Simulation summary

KBaTaReO₆ (211) (F4̄3m) by r2SCAN -> E_surf 1.41 J m-2
Co6PdPt (Fm-3m), (111) surface by PBEsol -> E_surf 2.18 J m-2
Be₁₅SiB₂C₆ (100) (Imm2) by r2SCAN -> E_surf 1.97 J m-2
Ba₃NbO₆ (barium niobium oxide) (P1), (011)-oriented surface by r2SCAN -> E_surf 0.55 J m-2
Ba2CuHgO4 (P4/mmm), (101) surface by r2SCAN -> E_surf 0.69 J m-2
LaMnSiO₅ (100) (C2/c) by r2SCAN -> E_surf 0.48 J m-2
V₂O₅ (vanadium oxide) (C2/m), (101)-oriented surface by r²SCAN+rVV10 -> E_surf 0.25 J m-2
YCuZrS₄ (yttrium copper zirconium sulfide) (Imma), (013)-oriented surface by r2SCAN (remark: may be polar) -> E_surf 0.74 J m-2
alpha-MoB (105) by r2SCAN -> E_surf 3.09 J m-2
Co₄Be₃Ga₂ intermetallic (P4/mmm), (010)-oriented surface by r2SCAN -> E_surf 1.31 J m-2
P₃N₅ (310) (Pna2₁) by r2SCAN -> E_surf 1.22 J m-2
Li₄Hg₂O₃ (lithium mercury oxide) (C2/m), (111)-oriented surface by r2SCAN -> E_surf 0.36 J m-2
Zn2GaMoN4 (Pmn21), (100) surface by r2SCAN -> E_surf 0.77 J m-2
In2SnSe (R3m), (11-26) surface by r²SCAN+rVV10 -> E_surf 0.35 J m-2
SrBeO2 (P3121), (01-12) surface by r2SCAN -> E_surf 1.04 J m-2
MgFe₂Ir₄Al intermetallic (P4/mmm), (100)-oriented surface by r2SCAN -> E_surf 2.43 J m-2
Cs₅AuSn₄ intermetallic (I4̄), (112)-oriented surface by r2SCAN -> E_surf 0.20 J m-2
NaRaP (sodium radium phosphide) (P6₃/mmc), (101̄2)-oriented surface by r2SCAN -> E_surf 0.52 J m-2
Fr₃NaPt₂BiSb₃ (101̄) (Pm) by r²SCAN+rVV10 (remark: may be polar) -> E_surf 0.27 J m-2
MAB phase Mn₂AlB₂ (041) (Cmmm) by r2SCAN -> E_surf 1.85 J m-2
Co₃MoN₄ (cobalt molybdenum nitride) (Pmn2₁), (120)-oriented surface by r2SCAN -> E_surf 1.22 J m-2
Hf5MnSb2 (I4/mcm), (310) surface by r2SCAN -> E_surf 1.44 J m-2
Co₃Si (cobalt silicide) (Cmcm), (221)-oriented surface by r2SCAN -> E_surf 2.14 J m-2
beta-berlinite (AlPO₄), (112̄2)-oriented surface by r2SCAN -> E_surf 1.45 J m-2